* ordered Hg$_{0.4}$Zn$_{0.6}$Se$_{0.8}$Te$_{0.2}$ (Imm2): r2SCAN unit-cell edge length a 4.188 Å, length of lattice vector b 4.207 Å, c lattice constant 30.02 Å, density ρ 6.535 g/cm^3, average nearest-neighbor distance 2.551 Å, minimum interatomic distance 2.474 Å
* In3Al2P4As (C2), (100) surface, 4.5 Å film: PBEsol EA 4.66 eV
* Ir$_2$SrSi$_2$(100) slab (I4/mmm), 16.4 Å film: r2SCAN+SOC γ$_{surf}$ 1.71 J m⁻²
* Ga$_2$CuBa$_8$ (C2/m): PET-OMat-S (machine-learned potential) ΔE$_f$ -0.10 eV atom⁻¹
* Zn$_2$RuTi$_3$ (P4/mmm): PBEsol density of electronic states g(E) within roughly 0.2 eV on either side of the Fermi level 0.450 states/eV per atom, shear modulus (VRH average) 72.32 GPa, VRH Young's modulus 187.7 GPa, stiffness matrix element C11 248.2 GPa, stiffness matrix element C12 115.6 GPa, stiffness matrix element C13 124.2 GPa
* SnZr$_4$S$_8$ (R$\bar{3}$m), neutral interstitial S, 26-atom cell: LDA density of electronic states g(E) within roughly 0.4 eV on either side of the Fermi level 0.392 states/eV per atom
* CeRuSi3 (I4mm), (100) surface, 8.3 Å film: HSE06 (remark: doubtful: it includes the strain energy of another functional's geometry) γ$_{surf}$ 1.59 J m⁻²
* AuAgBa$_2$Sb$_2$ (P$\bar{6}$m2), Si replacing Sb (next to 3 Ag), 1 in 8: PET-OMat-S (machine-learned potential) substitution energy 1.49 eV